DFT results

Crystal	System	Theory	Remark	Minimum segregation energy over all sites, relative to a substitutional site in bulk Rh (negative if bound) [eV]
W at the Σ9 symmetric tilt grain boundary with [11̄0] tilt axis and (221) habit plane in fcc Rh	one solute atom per 0.87 nm²	RPBE	the same calculation in r2SCAN missed its lab check	-0.15
F segregant at the coincidence interface between Rh(111) and β-Si₃N₄(0001)	one solute atom per 1.56 nm², matched at 25:3 surface cells, rotated by 30°, Si3N4 strained by 2% and 2%	DFT (r2SCAN)	not checked against measurements; an idealized interface, with no sites tried inside the Si3N4	-3.27
P segregant at the Ti-terminated Rh(111)/TiN(111) coincidence interface	one solute atom per 1.00 nm², matched at 16:13 surface cells, rotated by 13.9°, TiN strained by -0.4% and -0.4%	RPBE	not checked against measurements; an idealized interface, with no sites tried inside the TiN	-0.61
Sn at the Rh/SiO₂ coincidence phase boundary, (111) plane of Rh against the O-terminated (0001) plane of α-quartz SiO₂	one solute atom per 0.81 nm², matched at 13:4 surface cells, rotated by 13.9°, SiO2 strained by -1.5% and -1.5%	DFT-PBEsol	not checked against measurements; an idealized interface, with no sites tried inside the SiO2	-0.96
titanium at the coincidence-lattice interface of rhodium (111) with the aluminum-terminated (0001) face of α-phase Al₂O₃	one solute atom per 0.75 nm², matched at 3:1 surface cells, rotated by 30°, Al2O3 strained by -2.2% and -2.2%	DFT (r2SCAN)	not checked against measurements; an idealized interface, with no sites tried inside the Al2O3; the cell's two interfaces act on each other across the thin layer; the host has moments that may be an artifact	-0.39